Simulation summary

With r2SCAN meta-GGA, we obtain for the (3 1 1) surface of cubic Co3 Si1 (Pm$\bar{3}$m, No. 221) (thickness t = 10.4 Å) a mean distance to the nearest neighbour of 2.284 Å, a distance between the film's outermost nuclei of 8.872 Å and a shortest distance between two atoms of 2.240 Å.

Calculations on neutral Y$_\text{Ir}$ in cubic Ir4 Mg1 Y1 (F$\bar{4}$3m, No. 216) (24-atom supercell) with r2SCAN meta-GGA yield a density of states within about 0.4 eV of the Fermi level of 0.671 states/eV per atom.

With r2SCAN meta-GGA, we obtain for Ta2MoCo9 (P-3m1) a lattice constant a of 5.069 Å, a lattice constant c of 6.206 Å, a density of 11.88 g/cm³, a mean distance to the nearest neighbour of 2.511 Å and a shortest distance between two atoms of 2.503 Å.

With r2SCAN meta-GGA, we obtain for Si substituting for B (site 2 of 2) in Al4B3As7 (Imm2) (1 in 6) a lattice constant a of 3.811 Å, a lattice constant b of 26.20 Å, a lattice constant c of 5.407 Å, a mean distance from the doped site to its 4 nearest neighbours of 2.400 Å and a change in volume per atom of 3.226 %.

Calculations on monoclinic In2 Pt2 Sr1 (P2$_{1}$/m, No. 11) with DFT (PBEsol) yield a formation energy of -0.67 eV/atom.

Calculations on monoclinic Sn2 Te5 (C2/m, No. 12) with DFT-LDA yield a hole mass (harmonic mean over directions) of 0.185 m_e.

With DFT (PBEsol), we obtain for the (0 0 1) surface of cubic Ca1 P1 Rh1 (P2$_{1}$3, No. 198) (thickness t = 12.3 Å) a work function of 3.86 eV.

With HSE06 hybrid DFT, we obtain for neutral V$_\text{Nb}$ (next to 3 Mo, 6 Nb, 1 Ta and 4 W) in rhombohedral Mo1 Nb3 Ta1 W3 (R3m, No. 160) (32-atom supercell) a density of states within about 0.4 eV of the Fermi level of 0.633 states/eV per atom.

With r2SCAN+SOC, we obtain for the (1 0 0) surface of monoclinic Bi3 Pd2 Sr2 (C2/m, No. 12) (thickness t = 15.9 Å) a work function of 3.03 eV.

Calculations on a (100) surface slab of C2 Co1 Sc1 (approximately 12 Å thick, with Ir on the outermost Co sites) with HSE06 hybrid DFT yield a computed band gap of 0.00 eV.

Calculations on monoclinic Cd3 Hg4 S6 Te4 Zn3 (Cm, No. 8) with MS0 (remark: doubtful: it includes the strain energy of another functional's geometry) yield an energy of mixing from Hg2Cd3S3Te2 and Hg2Zn3S3Te2 in the R3m structure of 1.692 meV/atom.

With rVV10, we obtain for neutral V$_\text{Zr}$ in trigonal Pt1 S3 Te1 Zr1 (P3m1, No. 156) (24-atom supercell) a density of states within about 0.4 eV of the Fermi level of 0.538 states/eV per atom.